* Ca2RhPt3Sn4 in P-4m2, neutral Pt-on-Sn antisite (site 2 of 3), 30-atom cell, from the pure elements: HSE06 (remark: doubtful: it includes the strain energy of another functional's geometry) defect formation energy 0.51 eV
* rhombohedral La8AsTe4S3 in R-3m, neutral La monovacancy (VLa) (next to 3 S and 3 Te), vs. pure elements, 32 atoms/cell: PBEsol defect formation energy 2.67 eV
* cubic Ba2RuH6 in Fm-3m, neutral interstitial O (O_i), vs. pure elements, 36 atoms/cell: PBEsol defect formation energy -2.86 eV
* orthorhombic SnAl2O4 in Ama2, neutral O monovacancy (VO) (site 1 of 3), vs. pure elements, 42 atoms/cell: LDA (remark: doubtful: it includes the strain energy of another functional's geometry) defect formation energy 6.17 eV
* cubic Ta3Mo in Fm-3m, neutral Mo-on-Ta antisite defect (MoTa) (next to 4 Mo and 4 Ta), 32-atom host supercell, Ta-rich regime: SevenNet-0 (machine-learned potential) defect formation energy 0.22 eV
* tetragonal CsKMg2Sb2 in P4mm, neutral Sb monovacancy (VSb) (site 2 of 2), vs. pure elements, 24 atoms/cell: PET-OMat-S (machine-learned potential) defect formation energy 2.77 eV
* orthorhombic Co3Ni3In2 in Amm2, neutral In monovacancy (VIn) (site 1 of 2), vs. pure elements, 32 atoms/cell: optPBE-vdW (remark: doubtful: it includes the strain energy of another functional's geometry) defect formation energy 1.98 eV
* cubic NiSn2 in Fm-3m, neutral Sn-on-Ni antisite defect (SnNi), 24-atom host supercell, Sn-rich regime: rev-vdW-DF2 (remark: doubtful: it includes the strain energy of another functional's geometry) defect formation energy 2.34 eV